Relaxed structures from a DFT study of interstitial F in a stack of amorphous ZrO2 between TiN(001) electrodes with 5.2 more O per nm²

They can include metastable forms and reference structures, such as a clean host or a free molecule. Learned potentials proposed many of the starting structures, and made any amorphous part.

A periodic cell (FN65O116Ti65Zr52), relaxed in r2SCAN:
299
Lattice="10.79 0 0 0 10.79 0 -0.3467 -0.4592 28.3002" pbc="T T T"
Ti 5.034 5.834 0.017
Ti 6.686 8.258 0.026
N 10.389 0.4 0.092
N 7.926 2.055 0.109
N 1.284 2.927 0.131
N 5.446 3.73 0.142
N 9.604 4.544 0.146
N 2.925 5.438 0.103
N 7.1 6.216 0.136
N 0.445 7.134 0.094
Ti 2.492 7.504 0.054
N 8.761 8.705 0.133
N 6.252 10.361 0.109
N 3.766 1.244 0.215
N 4.582 7.874 0.234
N 2.126 9.513 0.248
Ti 4.183 9.916 0.158
N 9.999 2.478 2.139
N 3.346 3.328 2.139
N 0.859 4.992 2.146
N 8.341 -0.006 2.156
Ti 10.416 0.388 2.163
N 1.684 0.828 2.177
Ti 3.734 1.262 2.226
N 5.848 1.654 2.159
Ti 7.946 2.077 2.191
Ti 1.26 2.88 2.198
Ti 5.449 3.731 2.214
N 7.515 4.14 2.171
Ti 9.589 4.565 2.183
Ti 2.91 5.383 2.213
N 5.016 5.801 2.171
Ti 7.123 6.206 2.228
N 9.172 6.639 2.161
Ti 0.421 7.088 2.188
N 2.509 7.468 2.173
Ti 4.598 7.86 2.25
N 6.686 8.294 2.18
Ti 8.792 8.724 2.18
N 0.031 9.136 2.223
Ti 2.052 9.562 2.248
N 4.183 9.956 2.227
Ti 6.29 10.38 2.23
Ti 8.332 -0.013 4.314
N 10.407 0.411 4.297
N 3.765 1.241 4.331
Ti 5.847 1.646 4.294
N 7.919 2.065 4.297
Ti 9.993 2.478 4.295
N 1.274 2.906 4.306
Ti 3.347 3.324 4.307
N 5.43 3.729 4.309
Ti 7.513 4.14 4.319
N 9.579 4.563 4.3
Ti 0.855 4.989 4.312
N 2.932 5.394 4.309
Ti 5.014 5.811 4.298
N 7.096 6.219 4.324
Ti 9.171 6.647 4.303
N 0.444 7.058 4.332
Ti 2.51 7.467 4.303
N 4.6 7.877 4.348
Ti 6.681 8.299 4.289
N 8.748 8.709 4.318
Ti 4.186 9.946 4.298
N 6.259 10.366 4.329
Ti 1.684 0.826 4.362
Ti 0.027 9.128 4.369
N 2.105 9.54 4.365
N 8.315 -0.009 6.444
Ti 10.392 0.423 6.417
Ti 3.791 1.217 6.441
N 5.84 1.651 6.449
Ti 7.912 2.057 6.392
N 9.986 2.484 6.423
Ti 1.262 2.926 6.398
N 3.347 3.316 6.447
Ti 5.419 3.719 6.394
N 7.501 4.131 6.446
Ti 9.574 4.566 6.419
Ti 2.941 5.414 6.413
N 5.024 5.794 6.436
Ti 7.108 6.225 6.424
Ti 8.712 8.691 6.447
N 4.183 9.944 6.429
N 1.693 0.836 6.465
N 0.855 4.983 6.459
N 9.159 6.642 6.455
Ti 0.421 7.044 6.476
N 2.522 7.467 6.509
Ti 4.621 7.889 6.476
N 6.673 8.288 6.462
N 0.035 9.127 6.483
Ti 2.166 9.529 6.486
Ti 6.209 10.346 6.465
N 10.362 0.43 8.44
N 9.568 4.533 8.435
N 2.969 5.366 8.411
N 3.773 1.266 8.489
N 7.917 2.052 8.472
N 1.249 2.913 8.534
N 5.411 3.722 8.471
N 7.109 6.154 8.482
N 4.631 7.798 8.451
N 8.752 8.758 8.468
N 6.2 10.383 8.489
Ti 1.715 0.871 8.567
Ti 7.55 4.069 8.647
N 0.439 7.048 8.566
Ti 0.003 9.156 8.646
N 2.108 9.619 8.557
Ti 8.3 0.03 8.695
Ti 3.367 3.357 8.709
Ti 0.768 4.968 8.714
Ti 5.77 1.686 8.804
Ti 9.968 2.451 8.833
Ti 5.062 5.751 8.755
Ti 2.595 7.362 8.889
Ti 9.02 6.697 9.033
Ti 6.667 8.298 9.057
Ti 4.309 9.806 9.287
O 7.742 7.633 10.43
O 3.069 8.341 10.442
O 8.109 0.092 10.503
O 1.494 0.941 10.454
O 7.638 3.896 10.494
O 0.705 4.748 10.532
O 5.603 8.963 10.505
O 0.037 9.323 10.489
O 5.888 1.951 10.602
O 9.979 2.469 10.647
O 3.244 3.279 10.568
O 5.258 5.888 10.558
F 2.626 6.148 10.62
O 9.281 5.937 10.674
O 3.938 -0.081 10.943
Zr 1.965 9.909 11.19
Zr 1.303 2.901 11.316
Zr 7.274 5.685 11.546
Zr 7.863 2.03 11.688
Zr 9.143 9.511 11.905
Zr 3.924 6.791 12.096
Zr 4.59 2.803 12.255
Zr 10.582 5.771 12.264
Zr 5.445 9.975 12.365
O 10.118 7.762 12.469
O 7.308 9.071 12.527
O 9.236 0.617 12.566
O 6.226 4.051 12.601
O 2.543 1.967 12.706
O 3.835 8.719 12.81
O 6.204 1.071 12.891
O 3.71 4.748 12.912
O 6.054 6.705 12.882
O 1.792 6.857 12.925
O 1.028 10.036 12.929
O 0.917 4.142 12.978
O 8.714 5.284 13.06
O 8.382 2.652 13.571
O 4.037 0.084 13.971
Zr 0.436 8.3 14.159
O 9.24 9.353 14.161
Zr 2.063 0.692 14.257
O 4.683 2.829 14.275
Zr 2.124 5.328 14.333
O 3.965 6.666 14.275
Zr 5.378 5.047 14.414
Zr 7.415 8.08 14.45
O 0.101 6.172 14.484
O 5.85 9.268 14.469
Zr 9.13 0.91 14.586
O 0.276 1.53 14.676
Zr 8.395 4.252 14.96
Zr 3.873 8.769 14.975
Zr 5.43 1.116 15.14
O 7.128 6.111 15.074
O 1.983 9.493 15.158
O 7.359 0.821 15.745
O 6.634 3.79 15.78
O 2.437 1.576 16.026
O 9.272 2.646 16.035
O 1.081 4.256 16.02
O 2.148 6.74 15.96
O -0.153 8.155 16.061
O 4.314 4.964 16.248
O 9.738 0.057 16.469
O 9.187 5.407 16.51
O 4.533 10.336 16.486
O 4.642 7.757 16.588
O 7.39 8.277 16.561
Zr 0.553 2.409 16.653
Zr 0.262 6.189 16.7
O 4.838 2.031 16.838
Zr 3.42 6.384 17.544
Zr 8.401 1.083 17.645
Zr 5.484 3.738 17.64
Zr 0.053 9.478 17.61
Zr 8.043 6.621 17.727
O 1.099 0.475 17.811
Zr 5.691 9.081 17.799
Zr 3.292 1.014 17.921
O 9.966 7.455 18.237
O 1.437 5.962 18.415
O 6.948 -0.108 18.486
O 9.96 2.284 18.466
O 1.889 2.685 18.516
O 7.221 2.697 18.462
O 6.575 5.458 18.549
O 1.803 8.78 18.494
O 4.015 4.823 18.721
O 4.46 10.312 19.037
O 4.43 7.646 19.055
O 7.145 7.992 19.122
O 9.65 10.387 19.051
O 4.447 2.267 19.215
O 9.216 5.31 19.205
Zr 0.417 1.235 19.717
O 2.365 0.433 19.948
Zr 2.928 3.7 20.028
Zr 8.19 3.757 19.981
Zr 0.052 6.544 19.966
Zr 3.037 9.077 20.026
Zr 5.94 0.933 20.184
Zr 5.903 6.71 20.425
Zr 8.212 9.392 20.504
O 8.013 0.726 20.773
O 10.009 8.239 20.757
O 6.454 2.767 20.999
O 1.652 7.671 21.01
O 6.221 9.776 21.002
O 1.299 2.596 21.114
O 1.733 5.119 21.098
O 7.221 5.13 21.232
O 9.521 2.904 21.253
O 4.54 5.333 21.335
O 0.223 0.258 21.608
O 10.025 5.604 21.645
O 7.292 7.604 21.619
O 4.375 7.844 21.605
O 3.689 2.965 21.715
O 4.671 0.671 21.836
Zr 2.643 1.122 21.999
O 2.737 9.798 21.993
Zr 2.881 6.369 22.333
Zr 0.501 8.962 22.331
Zr 5.562 3.812 22.437
Zr 0.292 4.056 22.409
Zr 9.055 1.153 22.514
O 8.908 9.76 22.459
Zr 5.014 9.576 22.664
Zr 8.264 6.226 22.756
O 7.745 2.392 23.52
O 9.996 7.653 23.558
O 1.928 7.768 23.573
O 10.413 2.514 23.698
O 6.706 5.115 23.736
O 1.466 5.163 23.797
O 2.135 1.817 23.852
O 9.538 4.956 24.038
O 3.984 5.685 23.974
O 6.62 9.938 23.977
O 1.058 10.103 24.029
O 4.898 2.873 24.072
O 7.529 7.406 24.308
O 3.958 -0.216 24.379
O 9.442 0.291 24.435
O 4.656 8.224 24.394
Zr 8.606 9.19 24.484
Zr 5.707 6.528 24.923
Zr 0.471 1.063 24.978
Zr 8.64 3.337 24.951
Zr 2.454 9.027 25.062
Zr 3.81 1.752 25.162
Zr -0.237 6.429 25.268
Zr 2.721 5.162 25.569
Zr 5.647 9.797 25.785
O 9.959 8.265 26.027
O 1.975 7.084 26.199
O 2.021 1.137 26.338
O 9.818 2.171 26.305
O 0.689 4.758 26.315
O 7.755 10.071 26.332
O 5.328 0.997 26.416
O 3.164 3.348 26.354
O 7.223 3.63 26.352
O 4.615 5.606 26.437
O 8.967 5.887 26.397
O 6.176 7.871 26.492
O 0.837 9.939 26.522
O 3.76 9.391 26.616
Ti -0.244 8.796 27.761
Ti 1.435 0.317 27.966
Ti 7.151 3.672 28.113
Ti 7.969 10.301 28.128
Ti 9.673 2.048 28.166
Ti 2.968 2.877 28.248
Ti 0.519 4.523 28.153
Ti 8.825 6.187 28.163
Ti 5.489 1.224 28.289

A periodic cell (FN65O116Ti65Zr52), relaxed in r2SCAN:
299
Lattice="10.79 0 0 0 10.79 0 -0.3467 -0.4592 28.3002" pbc="T T T"
Ti 5.036 5.858 0.015
Ti 2.495 7.532 0.033
Ti 6.687 8.284 0.016
N 10.393 0.425 0.089
N 7.929 2.081 0.105
N 1.287 2.953 0.133
N 5.449 3.755 0.142
N 9.61 4.567 0.144
N 2.929 5.463 0.108
N 7.103 6.241 0.135
N 0.451 7.161 0.094
N 8.764 8.732 0.125
N 6.254 10.386 0.103
N 3.768 1.273 0.212
N 4.584 7.899 0.233
N 2.129 9.537 0.245
Ti 4.185 9.943 0.153
N 8.346 0.023 2.15
N 10.005 2.507 2.139
N 3.351 3.357 2.143
N 0.865 5.019 2.147
Ti 10.423 0.416 2.158
N 1.69 0.857 2.175
Ti 3.74 1.293 2.225
N 5.853 1.684 2.157
Ti 7.951 2.105 2.187
Ti 1.267 2.908 2.2
Ti 5.453 3.761 2.216
N 7.52 4.169 2.171
Ti 9.594 4.59 2.18
Ti 2.915 5.411 2.218
N 5.019 5.829 2.174
Ti 7.127 6.236 2.225
N 9.177 6.667 2.157
Ti 0.428 7.116 2.187
N 2.514 7.494 2.174
Ti 4.601 7.886 2.25
N 6.69 8.322 2.174
Ti 8.796 8.755 2.175
N 0.036 9.165 2.219
Ti 2.06 9.592 2.249
N 4.189 9.985 2.225
Ti 6.294 10.406 2.227
Ti 8.343 0.025 4.307
N 10.415 0.443 4.295
N 3.772 1.274 4.333
Ti 5.855 1.686 4.293
N 7.926 2.1 4.294
Ti 9.999 2.513 4.295
N 1.282 2.936 4.316
Ti 3.355 3.355 4.315
N 5.436 3.763 4.315
Ti 7.517 4.171 4.318
N 9.586 4.592 4.301
Ti 0.862 5.016 4.313
N 2.938 5.424 4.32
Ti 5.018 5.841 4.303
N 7.1 6.25 4.325
Ti 9.176 6.67 4.295
N 0.448 7.087 4.324
Ti 2.514 7.5 4.324
N 4.607 7.911 4.346
Ti 6.69 8.327 4.283
N 8.754 8.74 4.307
Ti 4.193 9.983 4.297
N 6.268 10.401 4.317
Ti 1.691 0.857 4.357
Ti 0.033 9.159 4.361
N 2.111 9.575 4.359
N 8.331 0.03 6.429
Ti 10.409 0.459 6.415
Ti 3.796 1.258 6.449
N 5.852 1.696 6.441
Ti 7.925 2.099 6.39
N 9.998 2.517 6.426
Ti 1.277 2.944 6.416
Ti 5.422 3.766 6.407
Ti 9.584 4.596 6.431
Ti 2.942 5.444 6.429
Ti 7.117 6.259 6.434
N 9.16 6.671 6.437
Ti 8.716 8.724 6.427
N 4.195 9.982 6.445
Ti 6.229 10.39 6.431
N 1.704 0.861 6.477
N 3.355 3.353 6.468
N 7.506 4.17 6.451
N 0.865 5.011 6.466
N 5.025 5.835 6.453
Ti 0.403 7.068 6.452
N 2.522 7.504 6.483
Ti 4.644 7.925 6.465
N 6.682 8.324 6.456
N 0.04 9.158 6.473
Ti 2.168 9.575 6.46
N 10.38 0.463 8.437
N 9.571 4.565 8.437
N 8.754 8.788 8.445
N 6.248 10.437 8.448
N 3.809 1.279 8.484
N 7.933 2.091 8.47
N 5.416 3.777 8.489
N 2.956 5.445 8.484
N 7.12 6.204 8.493
N 0.398 7.072 8.545
N 4.615 7.879 8.45
Ti 1.707 0.862 8.639
N 1.267 2.926 8.564
Ti -0.027 9.165 8.634
N 2.146 9.611 8.591
Ti 8.315 0.069 8.677
Ti 3.386 3.361 8.734
Ti 7.551 4.116 8.666
Ti 0.799 5.02 8.74
Ti 2.558 7.494 8.735
Ti 5.809 1.742 8.798
Ti 9.983 2.489 8.846
Ti 5.034 5.818 8.793
Ti 9.05 6.709 9.062
Ti 6.718 8.32 9.053
Ti 4.402 9.931 9.127
O 7.812 7.701 10.444
O 5.625 9.018 10.431
O 8.117 0.082 10.479
O 1.499 0.879 10.484
O 7.635 3.898 10.501
O 0.667 4.757 10.521
O 2.689 7.871 10.523
O -0.005 9.303 10.465
O 5.907 1.927 10.597
O 3.307 3.145 10.567
O 5.317 5.992 10.59
O 9.99 2.468 10.655
O 9.258 5.924 10.705
O 3.872 10.564 10.848
F 2.81 5.495 11.062
Zr 1.988 9.715 11.16
Zr 1.355 2.882 11.309
Zr 7.285 5.673 11.589
Zr 7.886 1.991 11.679
Zr 9.107 9.444 11.88
Zr 3.874 6.676 12.145
Zr 4.633 2.734 12.321
Zr 10.583 5.725 12.294
Zr 5.412 9.926 12.326
O 9.219 0.557 12.549
O 10.127 7.723 12.46
O 7.263 9.04 12.52
O 6.217 4.04 12.603
O 2.559 1.962 12.727
O 3.781 8.675 12.723
O 6.177 1.016 12.853
O 1.051 9.966 12.895
O 0.925 4.097 12.974
O 6.16 6.638 13.042
O 1.766 6.8 13.011
O 3.753 4.632 13.135
O 8.71 5.237 13.099
O 8.373 2.603 13.568
O 4.004 0.023 13.928
O 9.208 9.304 14.145
Zr 2.044 0.637 14.217
Zr 0.437 8.237 14.157
O 4.771 2.717 14.322
O 3.986 6.66 14.292
Zr 2.123 5.24 14.395
Zr 5.412 5.017 14.472
O 0.052 6.097 14.516
Zr 7.4 8.081 14.468
O 5.811 9.263 14.453
Zr 9.125 0.855 14.568
O 0.267 1.484 14.648
Zr 8.444 4.205 14.992
Zr 3.851 8.716 14.951
Zr 5.424 0.987 15.146
O 1.962 9.435 15.148
O 7.236 6.16 15.308
O 7.362 0.761 15.736
O 6.662 3.798 15.793
O 2.427 1.509 16.007
O 9.274 2.579 16.024
O 1.093 4.191 16.027
O 2.134 6.691 15.972
O -0.185 8.105 16.051
O 4.294 4.912 16.246
O 9.749 0.018 16.455
O 4.483 10.283 16.482
Zr 0.551 2.337 16.644
O 9.23 5.26 16.598
O 4.632 7.717 16.586
O 7.358 8.365 16.565
Zr 0.245 6.148 16.718
O 4.86 1.96 16.837
Zr 8.396 1.029 17.637
Zr 5.473 3.68 17.643
Zr 3.409 6.351 17.553
Zr 7.966 6.588 17.573
Zr 0.036 9.428 17.602
O 1.091 0.429 17.815
Zr 5.667 9.047 17.808
Zr 3.286 0.973 17.909
O 9.924 7.403 18.208
O 7.216 2.654 18.449
O 1.427 5.925 18.428
O 6.929 -0.139 18.487
O 9.947 2.236 18.461
O 1.881 2.642 18.507
O 6.557 5.436 18.495
O 1.781 8.735 18.497
O 4.012 4.786 18.719
O 4.443 10.283 19.037
O 9.625 10.343 19.029
O 4.403 7.611 19.056
O 7.121 7.941 19.083
O 4.438 2.24 19.201
O 9.217 5.262 19.232
Zr 0.411 1.2 19.714
Zr 0.007 6.508 19.949
O 2.354 0.396 19.954
Zr 2.91 3.671 20.018
Zr 8.201 3.715 19.962
Zr 3.019 9.04 20.028
Zr 5.936 0.908 20.171
Zr 5.911 6.671 20.397
Zr 8.196 9.353 20.478
O 9.997 8.215 20.742
O 8.008 0.695 20.758
O 6.449 2.737 20.984
O 1.637 7.647 21.017
O 6.212 9.744 20.99
O 1.293 2.562 21.109
O 1.731 5.086 21.103
O 9.524 2.87 21.247
O 7.21 5.095 21.214
O 4.532 5.309 21.332
O 0.208 0.223 21.6
O 7.296 7.572 21.589
O 4.372 7.817 21.6
O 3.685 2.935 21.7
O 10.023 5.582 21.663
O 4.674 0.651 21.83
Zr 2.646 1.096 21.995
O 2.751 9.771 22.002
Zr 2.874 6.351 22.323
Zr 0.481 8.93 22.328
Zr 5.559 3.791 22.415
Zr 0.293 4.03 22.408
O 8.892 9.733 22.447
Zr 9.047 1.125 22.496
Zr 8.25 6.198 22.744
Zr 5.005 9.557 22.65
O 7.731 2.369 23.502
O 9.98 7.636 23.55
O 1.908 7.74 23.579
O 10.401 2.496 23.694
O 6.684 5.107 23.72
O 2.125 1.807 23.843
O 1.457 5.141 23.803
O 3.971 5.693 23.978
O 6.611 9.927 23.972
O 1.06 10.088 24.018
O 4.882 2.876 24.063
O 9.516 4.942 24.055
O 7.513 7.395 24.288
O 3.958 -0.207 24.374
O 9.436 0.274 24.422
O 4.632 8.228 24.396
Zr 8.592 9.179 24.472
Zr 8.63 3.307 24.934
Zr 5.698 6.528 24.913
Zr 0.468 1.045 24.97
Zr 2.467 9.02 25.04
Zr 3.798 1.758 25.155
Zr -0.251 6.427 25.259
Zr 2.716 5.171 25.57
Zr 5.641 9.814 25.779
O 9.966 8.277 26.012
O 1.994 7.098 26.213
O 2.01 1.161 26.338
O 9.816 2.166 26.301
O 7.231 3.647 26.346
O 0.687 4.779 26.323
O 7.751 10.089 26.325
O 5.326 1.017 26.41
O 3.166 3.362 26.356
O 4.619 5.615 26.438
O 8.961 5.923 26.404
O 6.174 7.886 26.482
O 0.833 9.96 26.516
O 3.753 9.414 26.613
Ti -0.244 8.817 27.748
Ti 1.433 0.339 27.962
Ti 7.156 3.697 28.108
Ti 7.971 10.324 28.117
Ti 9.678 2.071 28.16
Ti 2.973 2.898 28.245
Ti 0.522 4.548 28.161
Ti 8.826 6.214 28.167
Ti 5.492 1.251 28.281

A periodic cell (FN65O116Ti65Zr52), relaxed in r2SCAN:
299
Lattice="10.79 0 0 0 10.79 0 -0.3467 -0.4592 28.3002" pbc="T T T"
Ti 5.014 5.868 0.023
Ti 2.477 7.546 0.034
Ti 6.666 8.296 0.026
N 10.371 0.439 0.084
N 7.907 2.092 0.087
N 1.269 2.963 0.122
N 5.428 3.767 0.132
N 9.588 4.579 0.133
N 2.91 5.477 0.099
N 7.082 6.255 0.127
N 0.43 7.172 0.082
N 8.743 8.742 0.126
N 6.233 10.398 0.098
N 3.747 1.283 0.207
N 4.561 7.914 0.23
N 2.108 9.549 0.246
Ti 4.164 9.957 0.156
N 8.324 0.033 2.136
Ti 10.401 0.429 2.148
N 5.828 1.693 2.144
N 9.982 2.517 2.115
N 3.326 3.367 2.131
N 7.496 4.18 2.149
N 0.841 5.029 2.132
N 9.154 6.677 2.147
N 1.667 0.867 2.168
Ti 3.711 1.3 2.218
Ti 7.929 2.114 2.167
Ti 1.243 2.92 2.188
Ti 5.43 3.771 2.205
Ti 9.573 4.598 2.163
Ti 2.891 5.424 2.211
N 4.996 5.841 2.163
Ti 7.103 6.249 2.213
Ti 0.404 7.125 2.182
N 2.489 7.507 2.167
Ti 4.576 7.9 2.245
N 6.666 8.334 2.168
Ti 8.773 8.768 2.172
N 0.013 9.175 2.21
Ti 2.038 9.6 2.249
N 4.164 9.996 2.221
Ti 6.269 10.415 2.221
Ti 8.322 0.034 4.279
N 10.388 0.453 4.288
N 3.741 1.282 4.325
Ti 5.825 1.692 4.273
N 7.899 2.108 4.257
Ti 9.973 2.517 4.256
N 1.253 2.944 4.308
Ti 3.326 3.357 4.305
N 5.406 3.772 4.285
Ti 7.496 4.187 4.29
N 9.562 4.6 4.287
Ti 0.836 5.023 4.296
N 2.909 5.433 4.305
Ti 4.988 5.849 4.288
N 7.075 6.261 4.303
Ti 9.155 6.679 4.283
N 0.423 7.096 4.313
Ti 2.483 7.514 4.322
N 4.581 7.924 4.335
Ti 6.672 8.341 4.27
N 8.729 8.75 4.302
Ti 4.166 9.999 4.294
N 6.244 10.411 4.317
Ti 1.66 0.863 4.354
Ti 0.003 9.172 4.36
N 2.084 9.586 4.357
Ti 10.37 0.492 6.432
Ti 3.758 1.255 6.441
N 5.806 1.7 6.404
Ti 7.907 2.106 6.35
N 9.967 2.525 6.368
Ti 1.225 2.955 6.415
Ti 5.384 3.765 6.353
N 7.475 4.188 6.396
Ti 9.576 4.575 6.436
Ti 2.901 5.455 6.399
N 4.989 5.845 6.415
Ti 7.092 6.281 6.402
N 9.137 6.665 6.427
Ti 0.375 7.056 6.433
Ti 4.62 7.95 6.444
N 6.657 8.338 6.436
Ti 8.689 8.739 6.429
N 4.167 9.996 6.447
Ti 6.209 10.402 6.436
N 8.304 0.039 6.454
N 1.669 0.873 6.477
N 3.317 3.36 6.455
N 0.839 5.014 6.46
N 2.495 7.514 6.475
N 0.011 9.163 6.472
Ti 2.134 9.582 6.455
N 7.81 2.16 8.293
N 10.365 0.481 8.404
N 5.389 3.771 8.433
N 9.561 4.528 8.44
N 7.068 6.19 8.427
N 4.597 7.896 8.434
N 8.743 8.738 8.425
N 3.762 1.296 8.481
Ti 7.459 4.117 8.549
N 2.92 5.448 8.471
N 0.381 7.076 8.524
N 6.234 10.469 8.474
Ti 1.663 0.907 8.635
N 1.226 2.948 8.611
Ti -0.075 9.121 8.606
N 2.119 9.596 8.636
Ti 8.308 0.166 8.742
Ti 3.371 3.376 8.685
Ti 4.987 5.819 8.703
Ti 2.53 7.504 8.709
Ti 5.755 1.756 8.761
Ti 0.863 5.037 8.788
Ti 9.061 6.624 9.011
Ti 6.752 8.298 9.083
Ti 4.41 9.892 9.139
Ti 9.855 2.521 9.154
O 8.732 1.271 10.208
O 7.637 3.902 10.413
O 7.723 7.429 10.428
F 7.833 9.957 10.434
O 1.475 0.887 10.491
O 5.058 5.824 10.486
O 5.576 8.899 10.459
O -0.081 9.299 10.466
O 5.87 1.908 10.581
O 3.374 3.256 10.555
O 1.152 4.998 10.603
O 9.438 5.895 10.64
O 2.641 7.719 10.553
O 10.261 2.957 10.885
O 3.853 10.472 10.876
Zr 1.935 9.683 11.074
Zr 1.46 2.936 11.331
Zr 7.331 5.602 11.551
Zr 7.737 2.135 11.819
Zr 9.171 9.354 11.985
Zr 3.882 6.605 12.094
Zr 4.607 2.661 12.253
Zr -0.124 5.662 12.253
Zr 5.478 9.8 12.351
O 10.177 7.65 12.524
O 8.928 0.472 12.575
O 6.313 3.862 12.554
O 7.33 8.8 12.608
O 2.637 1.886 12.709
O 5.888 6.425 12.75
O 6.15 0.966 12.84
O 3.905 8.548 12.772
O 3.719 4.597 12.933
O 1.821 6.681 12.949
O 1.062 9.902 12.86
O 0.984 4.055 13.034
O 8.764 5.138 12.984
O 8.422 2.615 13.678
O 4.051 -0.062 13.939
Zr 2.081 0.569 14.198
Zr 0.513 8.167 14.191
O 9.319 9.282 14.204
O 4.789 2.736 14.299
O 3.976 6.546 14.298
Zr 5.412 4.955 14.387
Zr 2.156 5.184 14.406
O 0.107 6.054 14.528
O 5.895 9.217 14.507
Zr 9.144 0.863 14.587
O 0.299 1.426 14.627
Zr 7.545 8.094 14.611
O 7.208 6.109 14.866
Zr 8.47 4.256 14.975
Zr 3.928 8.653 14.956
Zr 5.433 0.979 15.136
O 2.031 9.378 15.113
O 7.378 0.75 15.744
O 6.701 3.859 15.821
O 2.469 1.459 15.977
O 2.154 6.678 15.972
O 9.322 2.603 16.054
O 1.099 4.172 16.064
O -0.128 8.079 16.085
O 4.316 4.884 16.238
O 9.773 0.016 16.478
O 4.53 10.252 16.501
Zr 0.573 2.291 16.643
O 9.167 5.42 16.552
O 4.694 7.674 16.591
Zr 0.285 6.114 16.742
O 7.437 8.21 16.665
O 4.894 1.957 16.828
Zr 5.513 3.681 17.631
Zr 3.448 6.328 17.55
Zr 0.075 9.419 17.627
Zr 8.426 1.028 17.66
O 1.134 0.41 17.808
Zr 5.701 9.02 17.833
Zr 3.323 0.958 17.904
Zr 8.115 6.559 17.902
O 10.03 7.414 18.29
O 1.483 5.9 18.436
O 6.966 -0.17 18.488
O 9.997 2.213 18.463
O 1.924 2.624 18.487
O 7.242 2.631 18.465
O 1.826 8.734 18.509
O 6.634 5.357 18.632
O 4.063 4.786 18.729
O 4.48 10.273 19.047
O 4.45 7.605 19.063
O 9.667 10.331 19.057
O 4.463 2.227 19.195
O 7.155 7.944 19.189
O 9.264 5.274 19.252
Zr 0.443 1.183 19.722
O 2.386 0.394 19.955
Zr 2.931 3.661 20.003
Zr 8.16 3.728 19.998
Zr 0.115 6.511 20.02
Zr 3.053 9.049 20.047
Zr 5.953 0.908 20.175
Zr 5.897 6.685 20.488
Zr 8.223 9.372 20.535
O 8.027 0.714 20.758
O 10.009 8.196 20.792
O 6.452 2.756 20.984
O 1.667 7.656 21.031
O 6.233 9.764 21.011
O 1.304 2.569 21.097
O 1.746 5.098 21.083
O 9.515 2.902 21.256
O 7.246 5.112 21.274
O 4.558 5.316 21.381
O 0.225 0.232 21.606
O 4.376 7.832 21.612
O 3.699 2.946 21.691
O 10.058 5.597 21.685
O 7.272 7.592 21.677
O 4.69 0.664 21.833
Zr 2.663 1.108 22.006
O 2.757 9.785 22.01
Zr 0.307 4.027 22.417
Zr 2.88 6.338 22.355
Zr 0.493 8.946 22.352
Zr 9.045 1.157 22.515
Zr 5.588 3.788 22.458
O 8.908 9.757 22.469
Zr 5.019 9.572 22.673
Zr 8.282 6.22 22.79
O 7.716 2.402 23.495
O 9.99 7.653 23.58
O 1.922 7.752 23.581
O 10.394 2.506 23.687
O 2.115 1.819 23.839
O 1.506 5.125 23.777
O 6.714 5.109 23.765
O 3.992 5.706 23.994
O 6.616 9.944 23.981
O 1.046 10.098 24.033
O 4.872 2.88 24.073
O 9.545 4.955 24.072
O 7.533 7.407 24.333
O 3.95 -0.195 24.368
O 9.422 0.303 24.434
O 4.644 8.241 24.401
Zr 8.593 9.199 24.504
Zr 8.61 3.344 24.947
Zr 5.708 6.54 24.937
Zr 0.454 1.067 24.98
Zr 2.457 9.033 25.053
Zr 3.782 1.762 25.171
Zr -0.263 6.451 25.312
Zr 2.716 5.181 25.579
Zr 5.635 9.825 25.79
O 9.942 8.3 26.037
O 1.97 7.116 26.208
O 2.002 1.167 26.332
O 9.802 2.198 26.291
O 7.203 3.662 26.342
O 0.682 4.791 26.315
O 7.738 10.098 26.33
O 5.312 1.026 26.407
O 3.152 3.372 26.353
O 4.606 5.631 26.443
O 8.936 5.926 26.406
O 6.159 7.901 26.491
O 0.816 9.975 26.522
O 3.741 9.428 26.611
Ti -0.262 8.833 27.771
Ti 1.413 0.35 27.966
Ti 7.951 -0.455 28.13
Ti 7.132 3.711 28.108
Ti 9.655 2.083 28.163
Ti 0.506 4.558 28.161
Ti 8.802 6.228 28.177
Ti 5.473 1.264 28.284
Ti 2.955 2.908 28.252
